First-principles data

compound & space group & method & atomic volume [Å³/atom] \\
\hline
ordered LaPtSb0.5As0.5 & C2/m, monoclinic & DFT-PBEsol & 23.2 \\
ordered W0.5Mo0.5Pt & Pmmm, orthorhombic & DFT (LDA) & 14.7 \\
TiCu4Al3 & P4/mmm & DFT-PBEsol & 13.1 \\
Cu1 P1 Se2 Tl2 & I-4m2, tetragonal & vdW-DF2 & 31.3 \\